{"compound": "CaScPt", "space_group": "P4/nmm, #129", "method": "r²SCAN", "C11 [GPa]": 78.2, "C12 [GPa]": 50.3, "C13 [GPa]": 48.1, "C33 [GPa]": 82.4, "C44 [GPa]": 11.6, "C66 [GPa]": 16.6}
{"compound": "Li3PmSm2Te6", "space_group": "C2/m, #12", "method": "r2SCAN+rVV10", "effective hole mass along the ab-plane normal [mₑ]": 0.24, "b-axis hole effective mass [mₑ]": 1.4, "effective mass of holes in the a direction [mₑ]": 1.4}
{"compound": "BaSr3Bi2O", "space_group": "I4mm, #107", "method": "r2SCAN+rVV10", "formation energy relative to the convex hull [meV/atom]": 0.0, "energy of cohesion [eV/atom]": 4.05, "ρ [g cm⁻³]": 6.07, "formation energy with SOC [eV/atom]": -1.745}
{"compound": "ScRh2PtB", "space_group": "P4/mmm, #123", "method": "r²SCAN", "mean Bader charge on scandium atoms [e]": 1.73, "mean Bader charge on rhodium atoms [e]": -0.49, "mean Bader charge on platinum atoms [e]": -0.86, "mean Bader charge on boron atoms [e]": 0.12}
{"compound": "Ba2Mg3H10", "space_group": "C2/m, #12", "method": "r²SCAN", "effective mass of electrons [mₑ]": 0.70}
{"compound": "Li4CrSnO6", "space_group": "C2, #5", "method": "r2SCAN+U shifted to the HSE06 gap", "calculated onset energy in excess of the band gap E_g [eV]": 0.11, "optical absorption edge at 10 μm⁻¹ (direct transitions only) [eV]": 3.05, "α at 589 nm (direct transitions only) [per μm]": 0.00, "limiting efficiency of a 0.5-micrometre-thick solar cell based on the direct absorption spectrum [%]": 8.5}
{"compound": "Rb2HgPdCl6", "space_group": "I4/mmm, #139", "method": "HSE", "calculated minimum direct band gap [eV]": 2.16, "calculated band gap including spin-orbit coupling [eV]": 1.87, "calculated direct band gap with SOC [eV]": 2.17}
{"compound": "SrPdSn", "space_group": "Pnma", "method": "r²SCAN", "C44 [GPa]": 37.3, "C55 [GPa]": 21.6, "C66 [GPa]": 21.0}
{"compound": "CaLaV2O6", "space_group": "Pm, #6", "method": "r2SCAN+U", "number of electrons in occupied 5d states per La atom": 1.2, "occupied La 5d band center relative to the valence band maximum [eV]": -4.91, "number of electrons in occupied 4f states per La atom": 0.2, "occupied La 4f band center relative to the valence band maximum [eV]": -3.78, "number of electrons in occupied 3d states per V atom": 3.0, "occupied V 3d band center relative to the valence band maximum [eV]": -3.57}
{"compound": "Ag3Au2Zn3", "space_group": "Pmmm, #47", "method": "r²SCAN", "ρλ product along the least favorable axis [×10⁻¹⁶ Ω m²]": 9.66}
{"compound": "Y8NiSn2", "space_group": "C2/m, #12", "method": "r²SCAN", "Y 4d contribution to N(E_F) in states per eV per Y atom": 0.87, "Ni 3d contribution to N(E_F) in states per eV per Ni atom": 0.44, "Sn 5s contribution to N(E_F) in states per eV per Sn atom": 0.010, "Sn 5p contribution to N(E_F) in states per eV per Sn atom": 0.15}
{"compound": "SrSb2Te4", "space_group": "Cmcm, #63", "method": "r2SCAN+rVV10", "number of electrons in occupied 5s states per Sb atom": 1.9, "occupied Sb 5s band center relative to the valence band maximum [eV]": -8.90, "number of electrons in occupied 5p states per Sb atom": 2.7, "number of electrons in occupied 5s states per Te atom": 1.8, "occupied Te 5s band center relative to the valence band maximum [eV]": -10.87, "number of electrons in occupied 5p states per Te atom": 4.6}
{"compound": "EuRhAl4Si2", "space_group": "P4/mmm, #123", "method": "r²SCAN", "reflectance at 450 nm [%]": 51, "reflectance at 550 nm [%]": 52, "reflectance at 633 nm [%]": 52, "reflectance at 650 nm [%]": 52}
{"compound": "Nb2MnB2", "space_group": "P4/mbm", "method": "r²SCAN", "formation energy per atom [eV/atom]": -0.64}
{"compound": "YAg3", "space_group": "Pmmn", "method": "r²SCAN", "formation energy per atom [eV/atom]": -0.25}
{"compound": "La2NiPdCu", "space_group": "P21/m", "method": "r²SCAN", "absorptive part of the interband relative permittivity at 3 eV": 12, "absorptive part of the interband relative permittivity at 5 eV": 6.7}